K2SnAs2 (space group Ibam) by r²SCAN -> θD from elastic constants 160.1 K
TaNO2F6 (space group C2/m) by r²SCAN+D3(BJ) (remark: doubtful) -> cell length a 8.887 angstrom, lattice constant b 5.996 angstrom, unit-cell parameter c 4.989 angstrom, β angle of the conventional unit cell 91.69 °
OsCo5Ga6 (space group Immm) by r²SCAN -> volume per atom 12.0 Å^3/atom
Ca5Mg4Al (space group P4/mmm) by GGA-PBEsol -> N(E) within ~0.2 eV of EF 0.754 states/eV per atom
Ta3NbW2Ag2 (space group Pmm2) by MACE-MPA-0 (machine-learned potential) (remark: doubtful: it relaxed to a cell whose proportions differ from the given one's by over 8%) -> volume per atom 18.0 Å^3/atom
body-centered cubic argon by HSE06+D3 -> density 1.487 g/cm3, average distance from each atom to its closest neighbor 3.870 angstrom, cell length a 4.469 angstrom, mean distance d_avg of the 8 nearest atoms from the Ar site 3.870 angstrom [lab value: Ar (solid, Fm-3m): density = 1.636 g/cm³ (solid near melting point)]
ordered SnS1.5Te0.5 (space group P3m1) by r²SCAN+rVV10 -> volume per atom 25.3 Å^3/atom
TiMn2P2 (space group I4/mmm) by SevenNet-l3i5 (machine-learned potential) (remark: doubtful: it relaxed to a cell whose proportions differ from the given one's by over 8%; without LO-TO splitting) -> highest-frequency Γ mode without LO–TO splitting 510 cm⁻¹
CoAg4Cu3 (space group P3m1), +0.75% biaxial strain in the (10-10) plane by GGA-PBEsol -> N(E) within ~0.2 eV of EF 0.506 states/eV per atom, spin polarization near the Fermi level -41.54 %, maximum local spin moment 1.778 Bohr magnetons, E_strain 0.720 meV per atom, average of the two in-plane principal stresses (tension taken as positive) 1.362 GPa
CH4N2O (space group P-421m), 3 GPa by HISS -> effective mass of electrons 0.79 m_0
BaAl4S7 (space group C2/c) by GGA-PBEsol (remark: doubtful) -> hole conductivity effective mass (directional harmonic mean) 1.022 m_0
LaIn2BiSe4 (space group P2/m) by SOGGA -> lowest q = 0 optical phonon frequency ν_opt (minus sign if imaginary) 33.15 cm⁻¹, reflectivity at 589 nm 48.68 %, n at 589 nm 3.912, extinction coefficient at 589 nm 2.522, n at 193 nm 0.952, extinction coefficient at 193 nm 1.930
C8H10FNO (space group P-1) by HSE06+D3 (remark: doubtful) -> hole conductivity effective mass (directional harmonic mean) 4.443 m_0
ordered Ba0.5Ca0.5Rh2In (space group P2/m), biaxial ε∥ = +1.2%, (001) plane by r²SCAN -> N(E) within ~0.2 eV of EF 0.714 states/eV per atom, E_strain 2.137 meV per atom, average of the two in-plane principal stresses (tension taken as positive) 1.216 GPa
B20 cobalt monosilicide, biaxial ε∥ = -3%, (110) plane by MACE-MPA-0 (machine-learned potential) -> volume per atom 10.4 Å^3/atom
Ta3TiC2Ge2 (space group P3m1) by GGA-PBEsol -> lowest q = 0 optical phonon frequency ν_opt (minus sign if imaginary) 77.14 cm⁻¹